ordered Mn₃Al₀.₅In₀.₅ [Pm-3, #200] by SevenNet-l3i5 (machine-learned potential) (remark: without LO-TO splitting) -> top optical phonon 408 cm⁻¹
GaAlN2O8 [C2], +0.8% biaxial strain in the (001) plane by PBE -> longest distance from Ga to its first shell of neighbours 1.928 Å, strain normal to the (001) plane -0.586 %
GePbCSn [P3m1, #156] by PBEsol -> energy of formation 0.7 eV per atom
IrCu₆Al intermetallic [R-3m, #166] by RPBE -> density of states within about 0.2 eV of the Fermi level 0.510 states/eV per atom
ordered MgSn₀.₅Si₀.₅O₃ [R3, #146] by PBEsol -> calculated smallest direct gap 3.638 eV
4H-GeC by LDA+SOC -> mean electron mass 0.35 electron masses
Mg₂SiSe₆S, sheet, in-plane ε_xx = ε_yy = +0.75% by PBE (remark: doubtful: the cells may differ in a second way, such as a distortion that only some of them made, so their differences needn't come from the stated change) -> electron affinity 5.2 eV
tin silicide (Sn₇Si₅) [Cm, #8] by SevenNet-0 (machine-learned potential) -> shear modulus (Hill average) 13.36 GPa, Young's modulus (Hill average) 36.71 GPa, Poisson's ratio (Hill average) 0.374, Vickers hardness (empirical estimate) 2.017 GPa, longitudinal speed of sound in a polycrystal 3.773 km/s, transverse speed of sound in a polycrystal 1.693 km/s
CuZnO2 [P3m1], at 10 GPa by PBEsol -> lattice constant a 3.102 Å, lattice constant c 15.54 Å, density 6.192 g/cm³, mean distance to the nearest neighbour 1.908 Å, mean distance from the Cu site to its 4 nearest neighbours 1.907 Å
WMoS2Se2, sheet, +1.5% biaxial strain in its plane by HSE06@PBE -> ionization potential 5.7 eV
rock-salt RbH [Fm-3m], -0.75% biaxial strain in the (001) plane by PBE -> hole mass (harmonic mean over directions) 0.941 m_e, energy relative to the unstrained cell 0.299 meV/atom, mean in-plane stress, positive in tension -0.213 GPa
nickel gallium antimonide (Ni₃Ga₂Sb₂) [C2/m, #12], uniaxial strain ε = -1.5% along [100] by PET-OMat-S (machine-learned potential) -> energy relative to the unstrained cell 1.180 meV/atom, uniaxial stress, positive in tension -1.464 GPa
Ge₅Si₉ [C2, #5], (001)-plane biaxial strain: -0.8% by HSE06@PBE -> calculated band gap 1.0 eV
platinum nickel germanide (PtNiGe₂) [Pmn2₁, #31], shear strain of +5.4% between the [010] and [001] directions by PET-OMat-S (machine-learned potential) -> energy relative to the unstrained cell 11.03 meV/atom, shear stress 4.208 GPa
NbSiC₂ [P6₃mc, #186] by PBEsol -> density of states at the Fermi level 0.412 states/eV per atom, shear modulus (Hill average) 93.63 GPa, Young's modulus (Hill average) 243.1 GPa, elastic constant C11 372.5 GPa, elastic constant C12 117.8 GPa, elastic constant C13 123.1 GPa
potassium lanthanum tin oxide (KLaSn₂O₆) [P4/mmm, #123], uniaxial strain ε = -1% along [001] by PBE+D3(BJ) (remark: doubtful) -> hole mass (harmonic mean over directions) 1.944 m_e